{"formula": "Ge2 Ni5", "sg": "Cccm, #66", "case": "neutral antisite Ni on the Ge sublattice, periodic cell with 28 atoms", "xc": "LDA", "N(E) within ~0.4 eV of EF [states/eV per atom]": 0.927}